Calculations on PmPd2Tl (Fm-3m) with r²SCAN yield a ΔEf of -0.65 eV atom⁻¹.
Calculations on AgLuCaTe3 (R3m) with r²SCAN yield a ΔEf of -1.28 eV atom⁻¹.
With r²SCAN, we obtain for Si5C4 (I4_1/amd) (spin polarisation off) a ΔEf of -0.12 eV atom⁻¹.
With r2SCAN+rVV10, we obtain for Cs3Au7 (Cmmm) a ΔEf of -0.28 eV atom⁻¹.
With r²SCAN, we obtain for CrMg2H6 (C2/c) a ΔEf of -0.15 eV atom⁻¹.
With r²SCAN, we obtain for MoTa2N3 (P-62m) a ΔEf of -1.02 eV atom⁻¹.
With r²SCAN, we obtain for Ba3SiO5 (tribarium silicate) (I4/mcm) a ΔEf of -3.16 eV atom⁻¹.
With r²SCAN, we obtain for NiCo2MnVTaSb3 (Cm) a ΔEf of -0.28 eV atom⁻¹.